compound  space group  system  functional  a-axis lattice constant [Å]  b-axis length [Å]  unit-cell edge length c [Å]  average bond length at the dopant site (12 nearest neighbors) [Å]  lattice volume change on a per-atom basis [%]
TiSi  Cmmm  Nb substituting for Ti, 1 in 16  r²SCAN  3.617  4.222  3.801  2.774  0.603